Calculated properties

| formula | symmetry | method | result |
|---|---|---|---|
| trigonal Cs2GdYTe4 | P-3m1, no. 164 | r2SCAN+rVV10 | density of states effective mass for electrons 1.0 m_0; effective density of states in the conduction band at 300 K 2.6e+19 cm⁻³; energy distance to the next-lowest conduction band with the same spin orientation 0.02 eV; hole eff. mass 0.72 m_0; hole DOS mass mdh 2.3 m_0; effective density of states in the valence band at 300 K 8.9e+19 cm⁻³ |
| tetragonal lanthanum copper oxyselenide (LaCuOSe) | P4/nmm, no. 129 | DFT-r2SCAN | O 2p PDOS per atom integrated over occupied states 4.7; O 2p-band center vs. VBM (occupied states) -3.66 eV; Se 4p PDOS per atom integrated over occupied states 4.8; Se 4p-band center vs. VBM (occupied states) -3.61 eV |
| triclinic Sr3LaMn2Ti2O12 | P1, no. 1 | r2SCAN+U | elastic modulus c24 11.0 GPa; elastic modulus c25 -8.5 GPa; elastic modulus c26 -4.7 GPa; elastic modulus c34 14.7 GPa; elastic modulus c35 -1.7 GPa; elastic modulus c36 -1.3 GPa |
| tetragonal Au3Zn4Ga | P4/mmm, no. 123 | DFT-r2SCAN | intraband plasma frequency 7.36 eV; RMS Fermi velocity 11.7 ×10⁵ m/s; product of resistivity and mean free path 11.2 ×10⁻¹⁶ Ω m²; minimum unscreened plasma frequency 5.93 eV; largest principal value of ωp 7.98 eV; ρλ along the most favorable axis 9.84 ×10⁻¹⁶ Ω m² |
| trigonal FeGaIrO6 | P-31c, no. 163 | r2SCAN+U | pressure coefficient of the band gap dE_g/dP -10.4 meV/GPa; calculated V(dE_g/dV) 1.93 eV; calculated dE_g^dir/d ln V 1.93 eV; logarithmic derivative of the magnetic moment with respect to volume 0.29; modulus of hydrostatic compression 185 GPa |
| Ba6RhZn2 | P21/c | DFT-r2SCAN | dNN(Ba–Rh) 2.99 Å; dNN(Ba–Zn) 3.43 Å |
| orthorhombic UFeSi | Pnma, no. 62 | DFT-r2SCAN | reflectivity at 450 nm 52 %; reflectivity at 550 nm 53 %; reflectivity at 633 nm 56 %; reflectivity at 650 nm 57 % |
| Pd4Cu3As2 | P-3m1 | DFT-r2SCAN | imaginary part of the interband dielectric function at 0.5 eV 63; imaginary part of the interband dielectric function at 0.75 eV 43; imaginary part of the interband dielectric function at 1 eV 31; imaginary part of the interband dielectric function at 1.25 eV 17; imaginary part of the interband dielectric function at 1.5 eV 16; imaginary part of the interband dielectric function at 2 eV 14 |